H-decorated V_Ga near the SiO2/polar-face GaN interface, 3.3 Å into the GaN from interface 1, the Ga face, (0001), of GaN against SiO2 by HSE06 (remark: one site in one model; a metastable level; a broken-symmetry spin state; this method missed its lab check) → transition level above valence band of GaN (+1/0) 0.45 eV
an N vacancy with added 2 F near the interface of Si3N4 on the polar faces of GaN, 1.4 Å into the GaN from interface 1, the Ga face, (0001), of GaN against Si3N4 by HSE06 (remark: one site in one model; one charge is only metastable; the defect moves or rebonds away from this site; this method missed its lab check) → transition level above valence band of GaN (+1/0) 3.35 eV